At the LAK on r2SCAN geometries level, an O atom (bonded to 1 In and 2 Ga; 2.80 Å from the defect) at an O vacancy holding one H (charge +1; as H on metal; the missing O was bonded to 3 Ga; nearest metals Ga at 1.9 Å, Ga at 2.1 Å, Ga at 2.4 Å, Ga at 3.4 Å and Ga at 3.6 Å) in amorphous In-Ga oxide (In:Ga = 1:5) (remark: such values missed their lab check; a learned potential made the glass; includes a lasting rearrangement of the glass) shows a ¹⁷O quadrupole coupling C_Q (eQV_zz/h) of 4.32 MHz.
At the LAK ΔSCF on r2SCAN geometries level, a Ga atom (neighbours O at 1.86, 1.87 and 1.89 Å; H at 1.53 Å; nearest metal Zn at 2.86 Å; 1.53 Å from the defect) at an O vacancy holding one H (charge -1; as H on metal; the missing O was bonded to 2 Ga and 1 Zn; nearest metals Ga at 1.6 Å, Zn at 1.7 Å, Ga at 1.9 Å, Ga at 2.9 Å and Zn at 3.4 Å) in amorphous InGaZnO_x (In/Ga/Zn molar ratio 1/3/2) (remark: not checked against measurements; a learned potential made the glass; it may ionize in a larger cell; metals trap two of the electrons, and in HSE06 such forms are almost never as stable as charge +1; without the cell's charged background, about 0.2 eV higher per unit of positive charge) shows a Ga 2p XPS binding energy shift vs. the mean over Ga atoms in the defect-free film of -0.32 eV.